DFT results

amorphous Ga-Zn oxide (Ga:Zn = 2:1), Zn atom (bonded to 4 O; 4.00 Å from the defect) (the lower in shift of 2 such) at an O vacancy (charge 0; the missing O was bonded to 3 Ga; nearest metals Ga at 1.4 Å, Ga at 1.6 Å, Ga at 2.3 Å, Ga at 3.4 Å and Zn at 3.4 Å) by DFT-r2SCAN (remark: not checked against measurements; a learned potential made the glass; with the core hole its sign may differ) => Zn 1s binding energy shift in the initial-state approximation, relative to the Zn mean in the pristine film -0.09 eV, initial-state Zn 1s core-level binding energy shift relative to the same atom in the defect-free structure -0.07 eV
amorphous In-Ga-Zn oxide (In:Ga:Zn = 2:1:2), Zn atom (bonded to 4 O; 3.48 Å from the defect) at an O vacancy holding one H (charge +1; as H on metal; the missing O was bonded to 3 In; nearest metals In at 2.1 Å, In at 2.1 Å, In at 2.6 Å, In at 3.3 Å and Zn at 3.5 Å) by DFT-r2SCAN (remark: not checked against measurements; a learned potential made the glass; without the cell's charged background, about 0.2 eV higher per unit of positive charge; with the core hole its sign may differ) => Zn 1s binding energy shift in the initial-state approximation, relative to the Zn mean in the pristine film -0.10 eV, initial-state Zn 1s core-level binding energy shift relative to the same atom in the defect-free structure 0.04 eV
underdense amorphous InGaZnO4 of density 5.24 g/cm³, Zn atom (bonded to 4 O; 3.02 Å from the defect) at interstitial H (charge +1; as a hydroxyl; nearest metals In at 2.8 Å, Zn at 2.9 Å, In at 3.0 Å, Zn at 3.0 Å and In at 3.1 Å) by DFT-r2SCAN (remark: not checked against measurements; a learned potential made the glass; includes a lasting rearrangement of the glass; without the cell's charged background, about 0.2 eV higher per unit of positive charge; with the core hole its sign may differ) => Zn 1s binding energy shift in the initial-state approximation, relative to the Zn mean in the pristine film -0.09 eV, initial-state Zn 1s core-level binding energy shift relative to the same atom in the defect-free structure 0.29 eV
amorphous gallium zinc oxide with an atomic Ga:Zn ratio of 1:2, Zn atom (bonded to 4 O; 3.86 Å from the defect) at an O vacancy holding one H (charge -1; as H on metal; the missing O was bonded to 2 Ga and 1 Zn; nearest metals Ga at 1.6 Å, Ga at 1.7 Å, Zn at 2.1 Å, Zn at 2.6 Å and Zn at 3.5 Å) by DFT-r2SCAN (remark: not checked against measurements; a learned potential made the glass; metals trap two of the electrons, and in HSE06 such forms are almost never as stable as charge +1; without the cell's charged background, about 0.2 eV higher per unit of positive charge; with the core hole its sign may differ) => Zn 1s binding energy shift in the initial-state approximation, relative to the Zn mean in the pristine film 0.12 eV, initial-state Zn 1s core-level binding energy shift relative to the same atom in the defect-free structure -0.06 eV
amorphous In-Ga-Zn oxide (In:Ga:Zn = 5:1:6), Zn atom (bonded to 4 O; 2.76 Å from the defect) at an O vacancy holding one H (charge +1; as H on metal; the missing O was bonded to 2 In and 2 Zn; nearest metals Zn at 2.0 Å, In at 2.3 Å, Zn at 2.4 Å, In at 2.5 Å and Zn at 2.9 Å) by DFT-r2SCAN (remark: not checked against measurements; a learned potential made the glass; without the cell's charged background, about 0.2 eV higher per unit of positive charge; with the core hole its sign may differ) => Zn 1s binding energy shift in the initial-state approximation, relative to the Zn mean in the pristine film 0.12 eV, initial-state Zn 1s core-level binding energy shift relative to the same atom in the defect-free structure 0.20 eV
a-In–Ga–Zn–O with cation ratio In:Ga:Zn = 3:1:1, Zn atom (bonded to 4 O; to 5 O without the defect; 2.11 Å from the defect) at an O vacancy (charge 0; the missing O was bonded to 2 In and 2 Zn; nearest metals In at 1.7 Å, Zn at 2.1 Å, In at 2.2 Å, Zn at 2.6 Å and Ga at 3.2 Å) by DFT-r2SCAN (remark: not checked against measurements; a learned potential made the glass; with the core hole its sign may differ) => Zn 1s binding energy shift in the initial-state approximation, relative to the Zn mean in the pristine film 0.57 eV, initial-state Zn 1s core-level binding energy shift relative to the same atom in the defect-free structure 0.97 eV
amorphous In-Zn oxide (In:Zn = 1:3), Zn atom (bonded to 3 O; to 4 O without the defect; 1.76 Å from the defect) at an O vacancy (charge 0; the missing O was bonded to 1 In and 3 Zn; nearest metals Zn at 1.7 Å, Zn at 1.8 Å, In at 2.0 Å, Zn at 2.4 Å and In at 3.3 Å) by DFT-r2SCAN (remark: not checked against measurements; a learned potential made the glass; with the core hole its sign may differ) => Zn 1s binding energy shift in the initial-state approximation, relative to the Zn mean in the pristine film 0.71 eV, initial-state Zn 1s core-level binding energy shift relative to the same atom in the defect-free structure 0.78 eV
amorphous indium zinc oxide with an atomic In:Zn ratio of 1:1, Zn atom (neighbours O at 1.94, 1.94, 2.03, 2.25 and 2.27 Å; nearest metal Zn at 2.94 Å; 2.42 Å from the defect) at interstitial H (charge +1; as a hydroxyl; nearest metals Zn at 2.4 Å, In at 2.5 Å, Zn at 2.6 Å, In at 2.6 Å and In at 2.7 Å) by DFT-r2SCAN (remark: not checked against measurements; a learned potential made the glass; without the cell's charged background, about 0.2 eV higher per unit of positive charge; with the core hole its sign may differ) => Zn 1s binding energy shift in the initial-state approximation, relative to the Zn mean in the pristine film -0.14 eV, initial-state Zn 1s core-level binding energy shift relative to the same atom in the defect-free structure 0.11 eV